ordered Hf₀.₅Zr₀.₅O₂ (Pc, No. 7), Cr(Hf), net spin 2 μB at charge 0 and 3 μB at charge -1
functional: DD-r²SCAN
remark: such values missed their lab check
vertical emission energy if radiative (electron capture at charge 0): 3.14 eV
vertical photoionization energy (electron release from charge -1): 5.70 eV

bare (010) β-Ga₂O₃, surface Ga atom (bonded to 3 O, and to C of the adsorbate; 0.3 Å above the adsorbate-free surface's top heavy atom) beside reacted AlMe2(OiPr) (split into C4H10AlO (on Ga and O) and CH3 (on Ga)), coverage 0.73 per nm²
functional: r²SCAN+rVV10
remark: the surface is metastable, as it has a lower form; other products may be lower
shortest bond length Ga-O: 1.91 Å
longest bond length Ga-O: 1.93 Å
bond length Ga-C (to the adsorbate): 1.94 Å

layered hexagonal phase of GaN containing beryllium at 4.17% and hafnium at 4.17% of the cation sites, constrained to stay flat, stress-free, one quasi-random Ga44Be2Hf2N48 cell
functional: DFT-LDA
remark: not checked against measurements
energy relative to the wurtzite phase: 426.7 meV per formula unit

RuSi (Pm3̄m, No. 221), Cd diffusion by exchange with a vacancy, on Ru's site, paired with a vacancy of Ru
functional: r2SCAN meta-GGA
Bader charge of Cd (at the transition state): 0.33 e
magnetic moment of Cd (at the transition state): 0 μB
relaxation volume (at the transition state): 13.3 Å³
shortest Cd-Si distance (at the transition state): 2.60 Å
shortest Cd-Ru distance (at the transition state): 2.73 Å

isolated Bi atom adsorbed at the B-type ledge of Al(111) (triangular microfacet geometry)
functional: transition-state theory on RPBE with r²SCAN+rVV10's prefactor
remark: the same calculation in r2SCAN+rVV10 missed its lab check on barriers
rate per path of hopping along the step's foot (25 °C): 4100 s⁻¹
rate per path of hopping along the step's foot (100 °C): 200000 s⁻¹
rate per path of hopping along the step's foot (250 °C): 1.6e+07 s⁻¹
rate per path of hopping along the step's foot (400 °C): 1.9e+08 s⁻¹

amorphous In-Ga-Zn oxide (In:Ga:Zn = 2:3:1), O atom (neighbours Ga at 1.84 Å (which has 4 O), Ga at 1.87 Å (4 O), In at 2.17 Å (5 O); 2.86 Å from the defect) at an O vacancy (charge +2; the missing O was bonded to 2 Ga and 1 Zn; nearest metals Zn at 2.2 Å, In at 2.5 Å, Ga at 2.7 Å, Ga at 3.0 Å and Zn at 3.2 Å)
functional: LAK ΔSCF on r²SCAN geometries
remark: not checked against measurements; a learned potential made the glass; without the cell's charged background, about 0.2 eV higher per unit of positive charge
core-level O 1s binding-energy shift (relative to its element's mean in the defect-free film): 1.38 eV

hydrolysis of the Zr–O bond in the ZrO₂ cluster model Zr(OH)F₂-OZr(OH)₃ by H2O in aqueous solution, 3 further explicit waters, in pure water, hydrolysis
functional: ωB97M-V/SMD//B3LYP-D4
remark: this method missed its lab check; includes the metal's uptake of water; the metal may hold too few waters; forms with a further bridge, which can be much lower, were left out
Gibbs energy of the reactant complex relative to the separated reactants (25 °C): -107.5 kJ/mol
Gibbs energy of the transition state relative to the separated reactants (Zr-O breaks, 25 °C): -54.5 kJ/mol
Gibbs energy of the product complex relative to the separated reactants (25 °C): -67.9 kJ/mol

HF₂⁻ attack on a Si(GeH₃)(OH)₂-GeH₃ cluster representing SiGe with Si–Ge bond rupture in aqueous medium, 4 further explicit waters, etchant at 1 mol/L, associative path
functional: ωB97M-V/C-PCM//B3LYP-D4
remark: this method missed its lab check
Gibbs energy of the reactant complex relative to the separated reactants (25 °C): 14.1 kJ/mol
Gibbs energy of the first transition state relative to the separated reactants (Si-F forms, 25 °C): 38.2 kJ/mol
Gibbs energy of the first intermediate relative to the separated reactants (adduct, 25 °C): 20.6 kJ/mol
Gibbs energy of the second transition state relative to the separated reactants (Si-Ge breaks, 25 °C): 25.4 kJ/mol
Gibbs energy of the second intermediate relative to the separated reactants (with the bond broken and a new group on the center, 25 °C): 5.5 kJ/mol
Gibbs energy of the third transition state relative to the separated reactants (2 H transfers, 25 °C): 12.4 kJ/mol

amorphous phase of In-Ga-Zn-O with 5:1:3 cation stoichiometry, O atom (bonded to 2 In and 2 Zn; 2.80 Å from the defect) at an O vacancy (charge +2; the missing O was bonded to 2 In and 2 Zn; nearest metals In at 2.1 Å, Zn at 2.4 Å, In at 2.5 Å, Zn at 2.7 Å and Zn at 2.9 Å)
functional: r2SCAN meta-GGA
remark: not checked against measurements; a learned potential made the glass; includes a lasting rearrangement of the glass; without the cell's charged background, about 0.2 eV higher per unit of positive charge; with the core hole its sign may differ
initial-state O 1s binding-energy shift (relative to its element's mean in the defect-free film): 0.14 eV
initial-state O 1s binding-energy shift (relative to the same atom without the defect): 0.06 eV

reaction Co(Me-amd)2* → Co(CH3NC(CH3)NCH2)(Me-amd)* + H* on Co/Si-terminated CoSi(100) precovered with 10.2 H per nm², 1.56 nm² cell, Me-amd: N,N'-dimethylacetamidinate
functional: r²SCAN+rVV10//rev-vdW-DF2
remark: the same calculation in rev-vdW-DF2 missed its lab check on clean surfaces' barriers; the barrier may be far too high, as the path may not begin at the reactant's lowest pose; the clean surface was searched harder than the layer; the slab's lower magnetic state isn't used; may be bound too weakly, as this method favours another spin; it binds differently on the clean surface
energy of the transition state less that on the clean surface, both relative to the gas: 2.92 eV

wurtzite GaN (P6₃mc, No. 186), Sn(Ga)-Hᵢ, charge +1, spin 1/2, about Cs symmetry, nucleus: N with 1 H at 1.03 Å and 3 Ga at 1.97 Å, 2.54 Å from the atom with the most spin
functional: HSE06 hybrid DFT
remark: this charge is never the stable one
principal ¹⁴N hyperfine value (smallest in size): 108 MHz
principal ¹⁴N hyperfine value (middle in size): 108 MHz
principal ¹⁴N hyperfine value (largest in size): 113 MHz
core-polarization part of the isotropic ¹⁴N hyperfine coupling: 0.49 MHz

decomposition of adsorbed Ru(acac)3 to adsorbed Ru(acac)2 and adsorbed acetylacetonate on the ruthenium (101̄5) surface precovered with 5.9 aluminum atoms per square nanometer, 1.69 nm² cell, acac: acetylacetonate
functional: rev-vdW-DF2
remark: a lower path, on which other bonds change too, may exist
Ru-O distance in the transition state (breaking bond): 2.35 Å
magnitude of the transition state's imaginary frequency (rigid slab): 144 cm-1
net Bader charge on the adsorbate in the transition state: -2.17 e
zero-point correction to the forward barrier: -0.08 eV

amorphous phase of In-Ga-Zn-O with 1:2:1 cation stoichiometry, O atom (of those within 4 Å) whose 1s level changes most at an O vacancy holding two H (charge 0)
functional: LAK on r²SCAN geometries
remark: such values missed their lab check; a learned potential made the glass; some sites include a lasting rearrangement of the glass
size of the quadrupole coupling C_Q of ¹⁷O (mean over 8 sites): 3.78 MHz
size of the quadrupole coupling C_Q of ¹⁷O (lowest of 8 sites): 1.79 MHz
size of the quadrupole coupling C_Q of ¹⁷O (highest of 8 sites): 5.54 MHz
scatter (1σ) of the size of the quadrupole coupling C_Q of ¹⁷O (over 8 sites): 1.41 MHz

gas-phase reaction RhCp(CO)2 + CH₃SH = Rh(CH₃S)(CO)₂ + CpH
functional: PBE0-D3(BJ)//ωB97X-D3(BJ)
remark: the same calculation in ωB97M-V missed its lab check on activation energies; the saddle lies below the separated products; part of the path wasn't followed, so the barrier may be higher
activation enthalpy at 298 K (from separated reactants, singlet path): 48.0 kJ/mol

O/Mo(110) (2×1), θ = 0.5 ML, threefold-hollow adsorption, one impact of a neutral 50 eV Ar atom, incident along the normal, on a line that passes 0.97 Å from Mo 0.1 Å below the top and 1.70 Å from Mo at the top, slab at 0 K, depths below the host's highest atom, negative above it
functional: r²SCAN molecular dynamics
remark: one trajectory, not a mean
kinetic energy of the slab (at 151.9 fs): 11.09 eV
kinetic energy of the slab (at 688.1 fs): 6.73 eV

Ge(100)-(2×1):H (one H per dimer atom) with 6.3 O per nm² adsorbed, 1.28 nm² cell
functional: r²SCAN+rVV10
remark: a rebuilt layer, which a real surface needn't reach; this method missed its lab check on level shifts
shift of the vacuum level from the unmodified surface (against the potential deep in the slab): 0.71 eV

deposition of solid W by WO₂Cl₂(g) + H₂(g) → W(s) + O₂(g) + 2 HCl(g)
functional: ωB97M(2) with measured sublimation enthalpies
remark: the same calculation in ωB97M-V missed its lab check
reaction enthalpy at 298 K: 5.70 eV

PtAl₂ (Fm3̄m, No. 225), Br at a vacancy trap on the Al sublattice, Br next to 4 Pt and 6 Al, including the vacancy's formation, Br taken from Br2 gas, removed Al referred to the pure element
functional: r2SCAN meta-GGA
remark: not checked against measurements
solution energy (without zero-point energy): 2.57 eV
solution energy (with zero-point energy): 2.58 eV

α-cristobalite SiO2(101) with 4.9 NH2 per nm², etch step (*O)3Si(NH2) + HCl(g) → (*O)3SiCl + NH3(g) (HCl replacing NH2), 1.63 nm² cell
functional: r²SCAN+rVV10
remark: the saddle covers only a later part of the step; the surface is metastable, as it has a lower form
theoretical gap of the thin slab with its surface states (at the transition state): 4.78 eV

Zr (P6₃/mmc, No. 194), substitutional Cr on the Zr site at a prismatic ⟨a⟩ edge dislocation, Burgers vector 1/3⟨11-20⟩, line along [0001], glide plane (1-100), one defect per 10.2 Å of line
functional: r²SCAN on PBEsol geometries
remark: this method missed its lab check in other metals; relaxed with another moment than this method's
binding energy to the dislocation (positive if they attract): 0.20 eV

O_i near the SiO₂/4H-SiC(112̄0) interface, 7.4 Å into the 4H-SiC from interface 2, bonded to 1 C + 2 Si at charge +2, bonded to 4 Si at charge -2
functional: HISS
remark: one site in one model; the same calculation in HSE06 missed its lab check
effective correlation energy U (charge +1): 0.89 eV
effective correlation energy U (charge 0): 3.40 eV

non-crystalline Ga-Zn oxide of metal composition Ga:Zn = 1:1, O atom (neighbours Ga at 1.83 Å (which has 4 O), Ga at 1.90 Å (4 O), Ga at 2.12 Å (4 O); 2.57 Å from the defect) at interstitial H (charge -1; as H on metal; nearest metals Ga at 1.5 Å, Zn at 2.1 Å, Ga at 2.7 Å, Zn at 2.9 Å and Ga at 3.1 Å)
functional: r2SCAN meta-GGA
remark: such values missed their lab check; a learned potential made the glass; usually not the lowest form at this charge; includes a lasting rearrangement of the glass
quadrupole coupling C_Q of ¹⁷O: 5.48 MHz
field-gradient asymmetry η: 0.40

parallel bilayer van der Waals heterostructure of MgBr₂ on ZrSe₂ undergoing interlayer sliding from AbC AbC to AbC BcA, sites lettered from the bottom, anions in capitals, strained to a common lattice
functional: DFT-LDA
remark: not checked against measurements; the LDA lacks long-range dispersion
interlayer binding energy (in AbC AbC stacking): 9.42 meV/Å²

Ta4N5 (I4/m), In on N's site, the lowest of the inequivalent sites
functional: r2SCAN meta-GGA
Bader charge of In: 0.99 e
magnetic moment of In: 0 μB
relaxation volume: 8.0 Å³
shortest In-N distance: 2.27 Å
shortest In-Ta distance: 2.80 Å

reaction O2* → 2 O* on Si-terminated HfSi(210) (axes b < c < a)
functional: r²SCAN+rVV10//rev-vdW-DF2
remark: not checked against measurements
reaction energy (each species adsorbed separately): -5.85 eV

wurtzite ZnO, Sn(Zn)-V(Zn), in its lowest form at each charge
functional: HSE06 hybrid DFT
remark: not checked against measurements
lowest principal value of the elastic dipole (positive if it expands the crystal) (charge +1, Fermi level at the valence band top): 4.3 eV
middle principal value of the elastic dipole (positive if it expands the crystal) (charge +1, Fermi level at the valence band top): 12.5 eV
highest principal value of the elastic dipole (positive if it expands the crystal) (charge +1, Fermi level at the valence band top): 12.7 eV

non-crystalline In-Ga oxide of metal composition In:Ga = 1:5, Ga atom (bonded to 4 O at 1.82 to 1.85 Å), defect-free, quenched sample 8
functional: LAK on r²SCAN geometries
remark: such values missed their lab check; a learned potential made the glass
quadrupole coupling C_Q of ⁷¹Ga: -10.5 MHz

otherwise H-covered Si(110), reaction Ga(CH3)2* + H* → GaCH3* + CH4(g) (elimination from an adsorbed fragment; the group's CH3 leaves with the other site's H) at two bonded surface atoms (Ge-Ga(CH3)2 and Ge-H), 1.25 nm² cell
functional: HSE06-D3(BJ)//r²SCAN+rVV10 with a CCSD(T) cluster correction
remark: not checked against measurements
activation barrier: 2.12 eV
reverse barrier (from the adsorbed products): 1.42 eV

CH₃CHI adsorbed on the Ir(111) surface with 3.1 preadsorbed acetylacetonate ligands per nm², 1.61 nm² cell, acac: acetylacetonate
functional: RPBE//rev-vdW-DF2
remark: the same calculation in rev-vdW-DF2 missed its lab check on clean surfaces; the layer rearranges into a higher form than its reference, and a lower one may exist; the layer has a lower arrangement that the search missed; the search may have missed a lower arrangement of the layer
formation energy (against CH4(g), HI(g) and H2(g)): 4.50 eV

self-supporting (101)-cut sheet of tetragonal anatase (I41/amd) TiO₂ made up of 4 layers of cations, 2×1 cell, with 1 × (3 O replaced by 2 N) on each face per 39 Å² cell
functional: one-shot HSE06 on r²SCAN+rVV10 orbitals and geometries
remark: this method missed its lab check; the k-mesh can miss a band edge
ionisation energy (from the bulk band edge, mean of both faces): 7.48 eV

wurtzite AlN, Be(Al)-Zn(Al), in its lowest form at each charge
functional: HSE06 hybrid DFT
remark: the spin is unsure; not checked against measurements
transition level above valence band (0/-1): 0.82 eV
pressure coefficient of the transition level's height above the valence band (0/-1): -13 meV/GPa
pressure coefficient of the transition level's depth below the conduction band (0/-1): 57 meV/GPa

non-crystalline In-Zn oxide of metal composition In:Zn = 5:1, In atom (with a share of the trapped electrons; neighbours O at 2.11, 2.16, 2.34 and 2.53 Å; nearest metal In at 3.01 Å; 1.76 Å from the defect) at an O vacancy (charge 0; the missing O was bonded to 3 In; nearest metals In at 1.8 Å, In at 1.9 Å, In at 2.4 Å, Zn at 3.0 Å and In at 3.8 Å)
functional: LAK on r²SCAN geometries
remark: such values missed their lab check, which had only other elements; a learned potential made the glass; the sign means little, as η is near 1
quadrupole coupling C_Q of ¹¹⁵In: -309 MHz
field-gradient asymmetry η: 0.85